Calculated properties

With r2SCAN, we obtain for SrF3 [P21/m] a hole effective mass at 15° from the a axis of 4.6 mₑ, a hole effective mass m_h* at 15° from the (001) normal of 9.4 mₑ and a hole effective mass along the b axis of 9.7 mₑ.
Calculations on KHTeO3 [P-1] with r2SCAN yield a hole mass along an axis tilted 16° from [011] of 1.5 mₑ, a hole mass m_h at 19° off the b-axis of 3.8 mₑ and a hole eff. mass (12° from bc-plane normal) of 9.8 mₑ.
Calculations on zinc metagermanate [C2/c] with r2SCAN yield a hole effective mass m_h* at 3° from the (001) normal of 1.7 mₑ, a hole effective mass along the b axis of 3.0 mₑ and a hole effective mass at 3° from the a axis of 4.4 mₑ.
With r2SCAN, we obtain for Sr2GdOsO6 [C2/m] a hole eff. mass (2° from bc-plane normal) of 1.9 mₑ, a hole mass 2° off the c-axis of 4.5 mₑ and a hole effective mass along the b axis of 4.5 mₑ.
With r2SCAN+U+rVV10, we obtain for Mo3SeBr7 [P3m1] a hole effective mass in the ab plane of 5.1 mₑ and a m_h* (∥ c) of 6.4 mₑ.
With r2SCAN+rVV10, we obtain for anti-Ruddlesden-Popper Sr4Sb2O a hole effective mass in the ab plane of 0.37 mₑ and a m_h* (∥ c) of 1.6 mₑ.
With r2SCAN+rVV10, we obtain for KCd4AsP2 [R-3m] a hole effective mass in the ab plane of 0.35 mₑ and a m_h* (∥ c) of 1.9 mₑ.
Calculations on C10H14GeN6O4 [C2/c] with r2SCAN+rVV10 yield an effective hole mass m_h parallel to [10−1] of 2.6 mₑ and a hole effective mass along the b axis of 41 mₑ.
Calculations on fluorosilane [P21/c] with r2SCAN+rVV10 yield a hole mass along an axis tilted 24° from [101] of 3.1 mₑ, a hole effective mass along the b axis of 5.6 mₑ and a hole mass along an axis tilted 12° from [10−1] of 8.6 mₑ.
Calculations on NaYSnCl6 [P-31c] with r2SCAN+rVV10 yield a hole effective mass in the ab plane of 0.77 mₑ and a m_h* (∥ c) of 0.76 mₑ.
Calculations on Fe4OF7 [P21] with r2SCAN+U yield a m_h* along a of 10 mₑ.
Calculations on C12H14Br2I4N2Pb [P21/c] with r2SCAN+rVV10 yield a m_h* (∥ c) of 0.50 mₑ and a hole effective mass along the b axis of 0.53 mₑ.
Calculations on Rb2PdWS4 [Fddd] with r2SCAN+rVV10 yield a m_h* (∥ c) of 1.5 mₑ, a m_h* along a of 1.5 mₑ and a hole effective mass along the b axis of 3.6 mₑ.
Calculations on Sr2GaSbS5 [Cmc21] with r2SCAN yield a m_h* along a of 0.47 mₑ, a m_h* (∥ c) of 0.86 mₑ and a hole effective mass along the b axis of 7.4 mₑ.
Calculations on silver tetrafluoroborate [Cmcm] with r2SCAN yield a m_h* (∥ c) of 4.4 mₑ and a m_h* along a of 11 mₑ.
Calculations on AlCm3S6 [Cmc21] with r2SCAN yield a m_h* (∥ c) of 0.65 mₑ, a m_h* along a of 5.9 mₑ and a hole effective mass along the b axis of 15 mₑ.